{"compound": "BaMgPt2Ga2", "space_group": "#164", "method": "r2SCAN", "resistivity–mean free path product along the worst axis [×10⁻¹⁶ Ω m²]": 75.2}
{"compound": "Ti6GaSb", "space_group": "#38", "method": "r2SCAN", "resistivity–mean free path product along the worst axis [×10⁻¹⁶ Ω m²]": 32.3}
{"compound": "Pd5SnBi", "space_group": "#123", "method": "r2SCAN", "resistivity–mean free path product along the worst axis [×10⁻¹⁶ Ω m²]": 16.9}
{"compound": "La2Pt5Al3", "space_group": "Ibam", "method": "r2SCAN", "resistivity–mean free path product along the worst axis [×10⁻¹⁶ Ω m²]": 30.4}
{"compound": "Hf3Ni2Pd2P4", "space_group": "Pm", "method": "r2SCAN", "resistivity–mean free path product along the worst axis [×10⁻¹⁶ Ω m²]": 186}
{"compound": "CaMg2Cu2Si2", "space_group": "#166", "method": "r2SCAN", "resistivity–mean free path product along the worst axis [×10⁻¹⁶ Ω m²]": 34.2}
{"compound": "CaPd2InGa", "space_group": "#129", "method": "r2SCAN", "resistivity–mean free path product along the worst axis [×10⁻¹⁶ Ω m²]": 17.5}
{"compound": "Mg2Co3Ni", "space_group": "R-3m", "method": "r2SCAN", "resistivity–mean free path product along the worst axis [×10⁻¹⁶ Ω m²]": 10.2, "spin polarization of the current [%]": 53}
{"compound": "Sc5Si2Sb", "space_group": "I4/mcm", "method": "r2SCAN", "resistivity–mean free path product along the worst axis [×10⁻¹⁶ Ω m²]": 36.0, "spin polarization of the current [%]": 2}
{"compound": "Ca5MgCu4", "space_group": "#12", "method": "r2SCAN", "resistivity–mean free path product along the worst axis [×10⁻¹⁶ Ω m²]": 22.0}
{"compound": "Ca3Y2ScSe6", "space_group": "#12", "method": "r2SCAN", "resistivity–mean free path product along the worst axis [×10⁻¹⁶ Ω m²]": 29.0}
{"compound": "Hf4MoZn3", "space_group": "#123", "method": "r2SCAN", "resistivity–mean free path product along the worst axis [×10⁻¹⁶ Ω m²]": 29.3}
{"compound": "La2Ir9Al16", "space_group": "Immm", "method": "r2SCAN", "resistivity–mean free path product along the worst axis [×10⁻¹⁶ Ω m²]": 77.3}
{"compound": "Y2MgInC", "space_group": "P4/mmm", "method": "r2SCAN", "resistivity–mean free path product along the worst axis [×10⁻¹⁶ Ω m²]": 19.1}
{"compound": "MgPt5Zn2", "space_group": "I4/mmm", "method": "r2SCAN", "resistivity–mean free path product along the worst axis [×10⁻¹⁶ Ω m²]": 27.8}
{"compound": "La4Y3Mg", "space_group": "#123", "method": "r2SCAN", "resistivity–mean free path product along the worst axis [×10⁻¹⁶ Ω m²]": 97.1, "spin polarization of the current [%]": 11}